## bilayer PbBr₂ in the CdI₂ structure, parallel, AbC BcA stacked, registry given bottom first, anions in caps
HSE06 on r2SCAN+rVV10 geometries results
remark: not checked against measurements
calculated band gap: 3.57 eV

## layered hexagonal (held flat) AlN with Ca on 25% of the cation sites and Ge on 25% of the cation sites, stress-free, one quasi-random Al24Ca12Ge12N48 cell
DFT (PBEsol) results
remark: the same calculation in HSE06 missed its lab check
calculated band gap (counting any defect levels): 0.78 eV

## a parallel bilayer of CdCl2 on GaSe in AbbA BcA stacking, sites lettered from the bottom, anions in capitals, strained to a common lattice
optB86b-vdW results
remark: not checked against measurements
calculated band gap: 1.64 eV

## ZrSSe stacked AbC BaC on a SnS₂ layer, its Se side down and S side up (Se-Zr-S), bottom-up stacking notation, uppercase anions, strained into a commensurate 1×1 cell
HSE06 on r2SCAN+rVV10 geometries results
remark: not checked against measurements
calculated band gap: 1.33 eV

## polar orthorhombic HfO₂ (space group 29) with cation-site Al at 12.5% and compensating O vacancies on 3.12% of the O sublattice, in-plane lattice fixed to the polar phase's (001) plane at +2% biaxial strain, most stable orientation of this phase, one Hf₂₈Al₄O₆₂ special quasirandom structure
r2SCAN+rVV10 results
remark: not checked against measurements; the best-oriented polar phase is strongly distorted
calculated band gap (counting any defect levels): 4.33 eV

## rs-ZnO with 4.17% Zr and 4.17% charge-compensating vacancies on the cation sites, zero pressure, one Zn₄₄Zr₂O₄₈ SQS
HSE06 on r2SCAN+rVV10 geometries results
remark: this method missed its lab check
calculated band gap (counting any defect levels): 2.85 eV

## perovskite SrHfO₃ with 2 Nd substituting for Sr and 1 Sr vacancy per 8 formula units, unstressed, most stable arrangement identified, Pm space group
DFT (PBEsol) results
remark: not checked against measurements; 4f levels left out
calculated band gap: 4.21 eV

## wurtzite ZnO doped with Hf (4.17% of cation sites), charge-compensated by cation vacancies (4.17% of cation sites), zero pressure, one Zn₄₄Hf₂O₄₈ SQS
HSE06 on r2SCAN+rVV10 geometries results
remark: this method missed its lab check
calculated band gap (counting any defect levels): 2.26 eV